Simulation summary

r2SCAN+rVV10 with PBEsol's Born charges and ε∞ gives perovskite CaTiO3 with 3 Nd for Ca and 3 Al for Ti in 8 formula units (one quasi-random cell, stress-free, space group P1, pseudocubic axes a ≤ b ≤ c, single domain at 0 K and fixed strain) (remark: this method missed its lab check; the perovskite cell's tilts and polarity may come from its cation order; the cell is polar, so this may be a frozen ferroelectric's response; r2SCAN+rVV10 overestimates undoped CaTiO3's permittivity) a mean static relative permittivity of 56.2, a total (electronic + ionic) dielectric constant along a of 64.4, a static ε$_r$ along b of 65.3 and a static k value in the c direction of 38.9.